First-principles data

Q: What does r2SCAN+rVV10 give for the etch step (*C)3Si• + SF6(g) → (*C)3SiF + SF5(g) (the dangling bond taking F from SF6) on (0001)-oriented 4H-SiC in which every outermost silicon atom carries one hydrogen atom (0.98 nm² cell) (remark: on the hexagonally stacked one of this polytype's two terraces; charges from the smooth valence density)?
A: The transition-state Bader charge q of the reacting silicon atom is 2.30 e, the transition-state Bader charge q of the reacting sulfur atom is 3.54 e and the transition-state Bader charge q of the reacting fluorine atom is -0.61 e.